We ran HSE06 with r2SCAN's spin-orbit shift on an YOBr/Bi2Se3 heterobilayer and found that its calculated bandgap of Bi2Se3 is 0.915 eV and its calculated bandgap of YOBr is 5.89 eV. We ran HSE06 with r2SCAN's spin-orbit shift on a PtSTe/PtTe2 heterobilayer and found that its calculated bandgap of PtTe2 is 0.646 eV and its calculated bandgap of PtSTe is 1.23 eV. When Ca(OH)2 on SnS is calculated with HSE06 with r2SCAN's spin-orbit shift, the calculated bandgap of SnS is 2.13 eV and the calculated bandgap of Ca(OH)2 is 5.13 eV. We ran HSE06 with r2SCAN's spin-orbit shift on a BN/GeSe heterobilayer and found that its calculated bandgap of GeSe is 1.82 eV and its calculated bandgap of BN is 5.65 eV.